bare GaN(10-10), surface Ga atom (bonded to 3 N, and to C of the adsorbate; 0.1 Å above the adsorbate-free surface's top heavy atom) beside intact adsorbed Pt(MeCp)Me3, coverage 1.01 per nm² by HSE06 ΔSCF on r2SCAN+rVV10 geometries (remark: its lab check passed, but had no case like this; partly dissociated, with a bond stretched by over 18%; its calibration, in a metal, may not carry over; at best metastable, as a reacted form is lower) → core-level Ga 2p3/2 binding energy (from the vacuum level of the adsorbate-free surface, calibrated to one measured line) 1121.32 eV
clean (010) surface of β-Ga2O3, surface Ga atom (bonded to 3 O, and to C of the adsorbate; 0.1 Å above the adsorbate-free surface's top heavy atom; one of 2 alike) beside reacted AlMe3 (split into C2H6Al (on Ga and O) and CH3 (on Ga)), coverage 0.73 × 10¹⁴ cm⁻² by HSE06 ΔSCF on r2SCAN+rVV10 geometries (remark: its lab check passed, but had no case like this; the surface is metastable, as it has a lower form; its calibration, in a metal, may not carry over; other products may be lower) → core-level Ga 2p3/2 binding energy (from the vacuum level of the adsorbate-free surface, calibrated to one measured line) 1122.91 eV
clean surface of InGaZnO4 in the amorphous phase, surface Ga atom (bonded to 3 O, and to N of the adsorbate; 1.1 Å below the adsorbate-free surface's top heavy atom) beside the adsorbed product of the step Hf(NMe2)3* → Hf(NMe2)2* + NMe2* (earlier: Hf(NMe2)4 dissociates at its bond to NMe2), coverage 0.86 × 10¹⁴ cm⁻² by PBEsol ΔSCF on r2SCAN+rVV10 geometries (remark: its lab check passed, but had no case like this; one small patch, and a learned potential made the glass; its calibration, in a metal, may not carry over; the product may have lower forms) → core-level Ga 2p3/2 binding energy (from the vacuum level of the adsorbate-free surface, calibrated to one measured line) 1122.80 eV